Computed values

SrCaSi (space group Pnma), Cr on Ca's site, in the growth that favours it most / r²SCAN with HSE06 band edges / formation energy with the Fermi level at midgap: 1.25 eV
alpha-B (space group R-3m), Al on B's site, site 18h at 0.14 0.86 0.14, in the growth that favours it most / r²SCAN with HSE06 band edges / formation energy with the Fermi level at midgap: 2.11 eV